- InGaZnO4 [#160], +1% biaxial strain in the (0001) plane: CHGNet 0.3.0 (machine-learned potential) energy difference ΔE with respect to the unstrained lattice 1.593 meV/atom, average in-plane stress (σ_xx + σ_yy)/2 (tensile > 0) 1.962 GPa
- NaCl-type LaN, +1% biaxial strain in the (001) plane: r2SCAN meta-GGA energy difference ΔE with respect to the unstrained lattice 2.560 meV/atom, average in-plane stress (σ_xx + σ_yy)/2 (tensile > 0) 2.292 GPa
- InN, +3% biaxial strain in the (0001) plane: DFT (PBEsol) energy difference ΔE with respect to the unstrained lattice 19.83 meV/atom, average in-plane stress (σ_xx + σ_yy)/2 (tensile > 0) 6.871 GPa
- BC2N [#17], -1.6% biaxial strain in the (010) plane: DFT (PBEsol) energy difference ΔE with respect to the unstrained lattice 9.729 meV/atom, average in-plane stress (σ_xx + σ_yy)/2 (tensile > 0) -16.69 GPa
- Ni2AuAlSb2 [R3m], -3.6% biaxial strain in the (0001) plane, other dimensions held: MACE-MPA-0 (machine-learned potential) energy difference ΔE with respect to the unstrained lattice 36.18 meV/atom, average in-plane stress (σ_xx + σ_yy)/2 (tensile > 0) -9.828 GPa
- MgZn3O4 [#160], -1.5% biaxial strain in the (10-10) plane, other dimensions held: PET-OMAD-S (machine-learned potential) energy difference ΔE with respect to the unstrained lattice 5.228 meV/atom, average in-plane stress (σ_xx + σ_yy)/2 (tensile > 0) -4.846 GPa
- Al3PAs2 [P3m1], +4.5% shear strain between [11-20] and [0001]: SevenNet-0 (machine-learned potential) energy difference ΔE with respect to the unstrained lattice 4.488 meV/atom, stress in shear 1.405 GPa
- Co2PtNi2 [#160], +1.2% biaxial strain in the (0001) plane: EAM (force field) energy difference ΔE with respect to the unstrained lattice 3.265 meV/atom, average in-plane stress (σ_xx + σ_yy)/2 (tensile > 0) 3.575 GPa
- HfZrS4, isolated sheet, +1.5% biaxial strain in its plane: DFT (PBE) energy difference ΔE with respect to the unstrained lattice 5.096 meV/atom, average in-plane stress σ_2D (+ tensile, − compressive) 1.348 N/m
- Ge3Si5 [#25], +1% biaxial strain in the (001) plane: GFN1-xTB (tight binding) energy difference ΔE with respect to the unstrained lattice 1.659 meV/atom, average in-plane stress (σ_xx + σ_yy)/2 (tensile > 0) 1.148 GPa
- PtNiGeSi [Pm], +3% biaxial strain in the (001) plane: PET-OMat-S (machine-learned potential) energy difference ΔE with respect to the unstrained lattice 16.20 meV/atom, average in-plane stress (σ_xx + σ_yy)/2 (tensile > 0) 5.638 GPa
- KAgTe [P4/nmm], +1.5% uniaxial strain along [100], other dimensions held: DFT (PBEsol) energy difference ΔE with respect to the unstrained lattice 1.042 meV/atom, uniaxial stress σ (positive in tension) 0.751 GPa